Computed values

Crystal; Symmetry; Functional; Remark; Formation energy referenced to the I4/mmm phases of CaCu₂Si₂N and BaCu₂Si₂N [meV per atom]
BaCaCu₄Si₄N₂; Cmmm, No. 65; r2SCAN; doubtful: the cell and its end members may not have kept one structure; 21.67